First-principles data

According to DFT-r2SCAN, Si on C's site near the interface of nitrided SiO2 on the polar faces of 4H-SiC (6.4 Å into the 4H-SiC from interface 1, the Si face, (0001), of 4H-SiC against nitrided SiO2, at a site bonded to 4 Si) (remark: one site in one model; the same calculation in HSE06 missed its lab check) has a position of the +1/0 charge transition level relative to the valence-band maximum of 4H-SiC of 0.16 eV.
According to TASK, a near-interface oxygen vacancy at Al$_2$O$_3$/4H-SiC(0001) (0.8 Å into the amorphous Al$_2$O$_3$ from interface 1, the Si face (0001) of 4H-SiC against Al$_2$O$_3$) (remark: one site in one model; includes a wider rearrangement of the stack; a lower structure may be missing; the same calculation in HSE06 missed its lab check) has a position of the +2/0 charge transition level relative to the valence-band maximum of 4H-SiC of 0.71 eV.